DFT results

| Formula | Symmetry | System | Method | Remark | Result |
|---|---|---|---|---|---|
| (010) ReCoP surface | Pnma | 5.7 Å film | vdW-DF-C09 | doubtful: it includes the strain energy of another functional's geometry | surface formation energy 3.0 J/m^2 |
| In2TeSe | P63mc | ultrathin sheet, 1 layer | LDA | doubtful | ionization potential 5.6 eV |